Calculated properties

| Formula | Space group | Theory | Result |
|---|---|---|---|
| CdFe3C4O12 | P1, triclinic | r2SCAN+U | hole effective mass at 3° from the b axis 42 m_0 |
| BaCu(SO4)2 | P-1 | r2SCAN meta-GGA | hole effective mass at 2° from the b axis 4.4 m_0; valence-band hole effective mass at an angle of 26° to the reciprocal axis a* 37 m_0 |
| Mn2CaO4 | Cmcm, orthorhombic | r2SCAN+U | effective mass of holes in the a direction 0.36 m_0; m_h* (∥ b) 16 m_0 |
| FeBO3 | P6_3/mmc, hexagonal | r2SCAN+U | hole effective mass in the ab plane 1.1 m_0; hole effective mass along [001] 7.2 m_0 |